Fe₆Co₂NiSi₃ (Imm2, No. 44) by SevenNet-0 (machine-learned potential) -> transverse sound velocity v_t of the polycrystalline aggregate 2.374 km s⁻¹, Debye temperature Θ_D from the average sound velocity 358.9 K
B₆N₂P₂SbAs (P1, No. 1) by GGA-PBEsol -> transverse sound velocity v_t of the polycrystalline aggregate 4.968 km s⁻¹, Debye temperature Θ_D from the average sound velocity 719.2 K
TiW (Cmmm, No. 65) by r²SCAN -> transverse sound velocity v_t of the polycrystalline aggregate 2.236 km s⁻¹, Debye temperature Θ_D from the average sound velocity 297.4 K
Mg₂Ni₄AsP₃ (Amm2, No. 38) by GGA-PBEsol -> transverse sound velocity v_t of the polycrystalline aggregate 2.419 km s⁻¹, Debye temperature Θ_D from the average sound velocity 341.0 K
Ta3Au (Cmmm) by GGA-PBEsol -> transverse sound velocity v_t of the polycrystalline aggregate 1.911 km s⁻¹, Debye temperature Θ_D from the average sound velocity 247.5 K
Ba₂Ag₅BiSe₂S₄ (C2/m, No. 12) by PET-MAD-S 1.6+D3(BJ) (machine-learned potential) -> transverse sound velocity v_t of the polycrystalline aggregate 1.695 km s⁻¹, Debye temperature Θ_D from the average sound velocity 196.4 K
Al₈P₇As (P3m1, No. 156) by GGA-PBEsol -> transverse sound velocity v_t of the polycrystalline aggregate 4.123 km s⁻¹, Debye temperature Θ_D from the average sound velocity 497.9 K
Rh₂PtCoAl₄ (R3̄m, No. 166) by GGA-PBEsol -> transverse sound velocity v_t of the polycrystalline aggregate 2.507 km s⁻¹, Debye temperature Θ_D from the average sound velocity 357.8 K